Simulation summary

At the binary-encounter-Bethe (BEB) theory on Hartree-Fock orbitals with an ωB97M-V threshold level, gaseous LaCl3(NHMe2) (name: trichloro(dimethylamine)lanthanum) (remark: not checked against measurements; Hartree-Fock's electronic state may differ from DFT's) shows an electron-impact ionization rate coefficient (Maxwellian electrons, kT = 2 eV) of 4.8e-16 m³/s, an electron-impact ionization rate coefficient (Maxwellian electrons, kT = 3 eV) of 4.4e-15 m³/s, an electron-impact ionization rate coefficient (Maxwellian electrons, kT = 5 eV) of 3e-14 m³/s and an electron-impact ionization rate coefficient (Maxwellian electrons, kT = 10 eV) of 1.5e-13 m³/s.